[r2SCAN+rVV10] a free-standing (-101) film of 4 cation layers cut from monoclinic (P21/c) ZrO2, bare (remark: not checked against measurements; the film left that phase as it relaxed, and what it became depends on the search; the k-mesh can miss a band edge): ionisation energy (mean of both faces) = 6.62 eV, χ (mean of both faces) = 2.34 eV, theoretical E_gap (counting any surface states) = 4.28 eV
[one-shot HSE06 on r2SCAN+rVV10 orbitals and geometries] t-Hf0.5Zr0.5O2 (110) slab in vacuum (P42/nmc, 6 cation layers), indexed on a 3.6 × 3.6 × 5.2 Å cell, Hf and Zr in alternate planes, 1×2 cell, bare, held to its symmetry (remark: not checked against measurements; keeps its phase only while its symmetry is held; the k-mesh can miss a band edge): ionisation energy (mean of both faces) = 8.84 eV, χ (mean of both faces) = 3.49 eV, theoretical E_gap (counting any surface states) = 5.35 eV
[HSE06 on r2SCAN+rVV10 geometries] a free-standing (100) film of 6 cation layers cut from non-polar orthorhombic (Pbcn) HfO2, indexed on a 4.9 × 5.7 × 5.2 Å cell, with 1 × (O replaced by NH) on each face per 30 Å² cell (remark: this method missed its lab check; sensitive to the arrangement of H; the k-mesh can miss a band edge): depth of the bulk valence band maximum below the average of the two surface vacuum levels = 7.67 eV